DFT results

* surface reaction Hf(NH₂)I₄_ads → Hf(NH₂)I₃_ads + I_ads on HfN(100), Hf/N termination: harmonic transition-state theory on r²SCAN+rVV10//rev-vdW-DF2 (remark: the same calculation in rev-vdW-DF2 missed its lab check on barriers) log10(k_f/s⁻¹) at 200 °C 9.8, log10(k_f/s⁻¹) at 300 °C 10.3, log10(k_f/s⁻¹) at 400 °C 10.6, log10 of the backward rate constant in site⁻¹ s⁻¹ at 300 °C and unit coverages 1.2
* the reaction SiH3N(CH3)2* → N(CH3)2* + SiH3* on Si-terminated tetragonal MoSi2(112) precovered with 8.1 CO per nm², 1.24 nm² cell: harmonic transition-state theory on rev-vdW-DF2 (remark: this method missed its lab check on clean surfaces' barriers; the surface itself rearranges; the layer rearranges into a lower form than its reference; the layer has a lower arrangement that the search missed; counts from the reactant's rearranged layer; the top may be too high, as its layer is in a higher form than the reactant's; may include a further rebuilding of the surface; may be too fast, as any rise to the separated fragments isn't counted) log10(k_f/s⁻¹) at 200 °C -14.5, log10(k_f/s⁻¹) at 300 °C -10.1, log10(k_f/s⁻¹) at 400 °C -7.1
* surface step Hhfac(a) → hfac(a) + H(a) on an Ir(100) slab, Hhfac: hexafluoroacetylacetone (enol), hfac: hexafluoroacetylacetonate: harmonic transition-state theory on RPBE//rev-vdW-DF2 log10(k_f/s⁻¹) at 200 °C 6.2, log10(k_f/s⁻¹) at 300 °C 7.5, log10(k_f/s⁻¹) at 400 °C 8.5, log10 of the backward rate constant in site⁻¹ s⁻¹ at 300 °C and unit coverages 4.5, log10 of the reaction probability per incident gas molecule at 300 °C -8.7
* the reaction MoCp2Cl2* + H* → MoCpCl2* + CpH* on Mo(110): harmonic transition-state theory on r²SCAN+rVV10//rev-vdW-DF2 (remark: the same calculation in rev-vdW-DF2 missed its lab check on barriers; the barrier may be far too high, as the path may not begin at the reactant's lowest pose; only an estimate, as no saddle converged; further bonds break past the saddle) base-10 logarithm of the per-site forward rate constant in s⁻¹ at 200 °C and unit coverages 2.2, base-10 logarithm of the per-site forward rate constant in s⁻¹ at 300 °C and unit coverages 4.1, base-10 logarithm of the per-site forward rate constant in s⁻¹ at 400 °C and unit coverages 5.4, log10 of the backward rate constant in site⁻¹ s⁻¹ at 300 °C and unit coverages -16.1
* surface step SiIOC(CH₃)(CHC(CH₃)(O))* → SiOC(CH₃)(CHC(CH₃)(O))* + I* on the Co/Si-terminated CoSi₂(110) surface: harmonic transition-state theory on r²SCAN+rVV10//rev-vdW-DF2 (remark: the same calculation in rev-vdW-DF2 missed its lab check on barriers; DFT didn't follow the whole path) log10(k_f/s⁻¹) at 200 °C 8.3, log10(k_f/s⁻¹) at 300 °C 9.0, log10(k_f/s⁻¹) at 400 °C 9.6, log10 of the backward rate constant in site⁻¹ s⁻¹ at 300 °C and unit coverages 7.9
* reaction Al(EtCp)I* → Al(EtCp)* + I* on Al/Co-terminated CoAl(110): harmonic transition-state theory on rev-vdW-DF2 (remark: this method missed its lab check on barriers; an adsorbate's ring lies on the surface, and has nearly left its metal; an earlier saddle may be higher) log10(k_f/s⁻¹) at 200 °C 7.0, log10(k_f/s⁻¹) at 300 °C 7.9, log10(k_f/s⁻¹) at 400 °C 8.5
* surface reaction Mo(NH₃)I₃(ads) → MoI₃(ads) + NH₃(ads) on Mo/N-terminated β-Mo₂N(001): harmonic transition-state theory on r²SCAN+rVV10//rev-vdW-DF2 (remark: the same calculation in rev-vdW-DF2 missed its lab check on barriers; may include the slab's own magnetism; close to its periodic image, so may depend on the cell's size; no saddle, as the path falls straight to the products; further bonds break past the saddle) log10(k_f/s⁻¹) at 200 °C 13.0, log10(k_f/s⁻¹) at 300 °C 13.0, log10(k_f/s⁻¹) at 400 °C 13.0
* the reaction Al(N(CH3)2)2(dmap)* → Al(N(CH3)2)2* + dmap* on Al-terminated Ni2Al3(10-11), dmap: 1-dimethylamino-2-propoxide: harmonic transition-state theory on r²SCAN+rVV10//rev-vdW-DF2 (remark: the same calculation in rev-vdW-DF2 missed its lab check on barriers; the barrier may be too low, as DFT didn't follow the whole path) log10(k_f/s⁻¹) at 200 °C 6.3, log10(k_f/s⁻¹) at 300 °C 7.5, log10(k_f/s⁻¹) at 400 °C 8.4, log10 of the backward rate constant in site⁻¹ s⁻¹ at 300 °C and unit coverages 6.2, log10 of the reaction probability per incident gas molecule at 300 °C 0.0
* the reaction Ru(Me-amd)2(CO)2* → Ru(Me-amd)2(CO)* + CO* on Al-terminated RuAl(100) precovered with 22.3 Ru per nm², 1.61 nm² cell, Me-amd: N,N'-dimethylacetamidinate: harmonic transition-state theory on rev-vdW-DF2 (remark: this method missed its lab check on clean surfaces' barriers; an adsorbed state may be short-lived; the program warned about an electronic state; the search may have missed a lower arrangement of the layer; may be too fast, as any rise to the separated fragments isn't counted) log10(k_f/s⁻¹) at 200 °C 9.5, log10(k_f/s⁻¹) at 300 °C 10.2, log10(k_f/s⁻¹) at 400 °C 10.6
* *CH₃OH → *CH₂OH + *H on CO*-precovered Rh(211), 9.4 CO* nm⁻², lateral cell area: 1.07 nm²: harmonic transition-state theory on r²SCAN+rVV10//rev-vdW-DF2 (remark: the same calculation in rev-vdW-DF2 missed its lab check on clean surfaces' barriers; the barrier may be far too high, as the path may not begin at the reactant's lowest pose; the slab's lower magnetic state isn't used) log10(k_f/s⁻¹) at 200 °C 4.1, log10(k_f/s⁻¹) at 300 °C 5.7, log10(k_f/s⁻¹) at 400 °C 6.8, log10 of the backward rate constant in site⁻¹ s⁻¹ at 300 °C and unit coverages 10.8
* the reaction Al(MeCp)Cl* → Al(MeCp)* + Cl* on Al-terminated D023-ZrAl3(110): harmonic transition-state theory on rev-vdW-DF2 (remark: this method missed its lab check on barriers) log10(k_f/s⁻¹) at 200 °C 11.4, log10(k_f/s⁻¹) at 300 °C 11.7, log10(k_f/s⁻¹) at 400 °C 11.9, log10 of the backward rate constant in site⁻¹ s⁻¹ at 300 °C and unit coverages 11.3
* CH₃CH(CH₂)CH₃(ads) → CH₃C(CH₂)CH₃(ads) + H(ads) on Al₃Ta(110) (Al termination, Al precoverage 17.2 nm⁻²), lateral cell area: 1.4 nm²: harmonic transition-state theory on r²SCAN+rVV10//rev-vdW-DF2 (remark: the same calculation in rev-vdW-DF2 missed its lab check on clean surfaces' barriers; the surface itself rearranges) log10(k_f/s⁻¹) at 200 °C 4.9, log10(k_f/s⁻¹) at 300 °C 6.4, log10(k_f/s⁻¹) at 400 °C 7.4
* the reaction Si3H8* + I* → SiH3SiH2SiH2* + HI* on Si-terminated NbSi2(10-12) precovered with 5.2 I per nm², 1.53 nm² cell: harmonic transition-state theory on RPBE//rev-vdW-DF2 (remark: an adsorbed state may be short-lived; the barrier may be too high, as the path starts above the reactants' lowest state; the surface itself rearranges) base-10 logarithm of the per-site forward rate constant in s⁻¹ at 200 °C and unit coverages -7.4, base-10 logarithm of the per-site forward rate constant in s⁻¹ at 300 °C and unit coverages -4.1, base-10 logarithm of the per-site forward rate constant in s⁻¹ at 400 °C and unit coverages -1.7
* ligand dissociation over Al-terminated NiAl(100) (*Ni(CH₃CH(CH₃)NC(CH₃)NC(CH₃)CH₃) → *Ni + *CH₃CH(CH₃)NC(CH₃)NC(CH₃)CH₃): harmonic transition-state theory on r²SCAN+rVV10//rev-vdW-DF2 (remark: the same calculation in rev-vdW-DF2 missed its lab check on barriers; an earlier saddle may be higher) log10(k_f/s⁻¹) at 200 °C -1.1, log10(k_f/s⁻¹) at 300 °C 1.2, log10(k_f/s⁻¹) at 400 °C 2.9, log10 of the backward rate constant in site⁻¹ s⁻¹ at 300 °C and unit coverages 0.3
* elementary step Co(CO)₃(NO)* + * → Co(CO)₂(NO)* + CO* on Co(0001): harmonic transition-state theory on optB88-vdW//rev-vdW-DF2 (remark: the same calculation in rev-vdW-DF2 missed its lab check on barriers; a ligand is bound by another atom than usual; the barrier may be far too high, as the top wasn't joined to the reactant; it probably has a faster way to split; no saddle, as the path falls straight to the products) log10(k_f/s⁻¹) at 200 °C 9.6, log10(k_f/s⁻¹) at 300 °C 10.1, log10(k_f/s⁻¹) at 400 °C 10.5, log10 of the backward rate constant in site⁻¹ s⁻¹ at 300 °C and unit coverages 7.5
* the reaction SiCl2I* → SiClI* + Cl* on Ni/Si-terminated NiSi(010) (axes b < a < c): harmonic transition-state theory on RPBE//rev-vdW-DF2 log10(k_f/s⁻¹) at 200 °C 9.7, log10(k_f/s⁻¹) at 300 °C 10.3, log10(k_f/s⁻¹) at 400 °C 10.6, log10 of the backward rate constant in site⁻¹ s⁻¹ at 300 °C and unit coverages 3.6
* Al(CH₃)ClI* → Al(CH₃)I* + Cl* on Al/Cu-terminated θ-CuAl₂(101): harmonic transition-state theory on rev-vdW-DF2 (remark: this method missed its lab check on barriers) log10(k_f/s⁻¹) at 200 °C 12.1, log10(k_f/s⁻¹) at 300 °C 12.2, log10(k_f/s⁻¹) at 400 °C 12.3, log10 of the backward rate constant in site⁻¹ s⁻¹ at 300 °C and unit coverages 12.3, log10 of the reaction probability per incident gas molecule at 300 °C 0.0
* Si₂Cl₆* dissociation to SiCl₂SiCl₃* + Cl* on the Co/Si termination of CoSi(100), EtCp-precovered at 1.9 nm⁻², lateral cell area: 1.56 nm²: harmonic transition-state theory on RPBE//rev-vdW-DF2 (remark: may be too fast, as any rise to the separated fragments isn't counted; the reactant is unbound in this method, so this means little) log10(k_f/s⁻¹) at 200 °C 12.2, log10(k_f/s⁻¹) at 300 °C 12.3, log10(k_f/s⁻¹) at 400 °C 12.4
* dissociation of adsorbed cyclo[CH(SiI)CHCHCHCH] into adsorbed cyclo[CH(Si)CHCHCHCH] and adsorbed I on the Si-terminated (210) surface of HfSi (cell axes ordered b < c < a): harmonic transition-state theory on RPBE//rev-vdW-DF2 log10(k_f/s⁻¹) at 200 °C 9.8, log10(k_f/s⁻¹) at 300 °C 10.2, log10(k_f/s⁻¹) at 400 °C 10.6, log10 of the backward rate constant in site⁻¹ s⁻¹ at 300 °C and unit coverages 11.5
* dissociation of adsorbed HCHO into adsorbed HCO and H on Ru(0001) at an EtCp precoverage of 1.9 nm⁻², lateral cell area: 1.59 nm²: harmonic transition-state theory on optB88-vdW//rev-vdW-DF2 (remark: the same calculation in rev-vdW-DF2 missed its lab check on clean surfaces' barriers) log10(k_f/s⁻¹) at 200 °C 12.5, log10(k_f/s⁻¹) at 300 °C 12.6, log10(k_f/s⁻¹) at 400 °C 12.8
* the reaction Zr(CH3O)(MeCp)* → Zr(CH3O)* + (MeCp)* on Si-terminated ZrSi2(021) (axes c < a < b): harmonic transition-state theory on r²SCAN+rVV10//rev-vdW-DF2 (remark: the same calculation in rev-vdW-DF2 missed its lab check on barriers; close to its periodic image, so may depend on the cell's size; the barrier may be too low, as DFT didn't follow the whole path; a much lower path may exist) log10(k_f/s⁻¹) at 200 °C -7.7, log10(k_f/s⁻¹) at 300 °C -3.9, log10(k_f/s⁻¹) at 400 °C -1.2, log10 of the backward rate constant in site⁻¹ s⁻¹ at 300 °C and unit coverages 4.4
* reaction SiH3N(CH3)2* → N(CH3)2* + SiH3* on Si-terminated PtSi(011) (axes b < a < c) precovered with 15.8 Si per nm², lateral cell area: 1.58 nm²: harmonic transition-state theory on rev-vdW-DF2 (remark: this method missed its lab check on clean surfaces' barriers; the surface itself rearranges; the search may have missed a lower arrangement of the layer; DFT didn't follow the whole path; may be too fast, as any rise to the separated fragments isn't counted) log10(k_f/s⁻¹) at 200 °C 9.5, log10(k_f/s⁻¹) at 300 °C 9.9, log10(k_f/s⁻¹) at 400 °C 10.2, log10 of the reaction probability per incident gas molecule at 300 °C -0.2
* elementary step Si₃H₈* ⟶ SiH₃SiH₂* + SiH₃* on NiSi₂(111) (Si termination) precovered with 7.8 CO/nm², lateral cell area: 1.15 nm²: harmonic transition-state theory on RPBE//rev-vdW-DF2 (remark: the surface itself rearranges; the layer rearranges into a lower form than its reference; an adsorbed state may be short-lived; the layer has a lower arrangement that the search missed; counts from the reactant's rearranged layer; the top may be too high, as its layer is in a higher form than the reactant's; the layer is metastable; only an estimate, as no saddle converged; the reactant is unbound in this method, so this means little) log10(k_f/s⁻¹) at 200 °C -14.8, log10(k_f/s⁻¹) at 300 °C -10.2, log10(k_f/s⁻¹) at 400 °C -7.0
* Pt(1,5-cyclooctadiene)* → Pt* + 1,5-cyclooctadiene* on the Pt(111) surface, cod: 1,5-cyclooctadiene: harmonic transition-state theory on rev-vdW-DF2 (remark: this method missed its lab check on barriers; a much lower path may exist; DFT didn't follow the whole path) log10(k_f/s⁻¹) at 200 °C -10.5, log10(k_f/s⁻¹) at 300 °C -6.7, log10(k_f/s⁻¹) at 400 °C -3.9, log10 of the backward rate constant in site⁻¹ s⁻¹ at 300 °C and unit coverages 3.9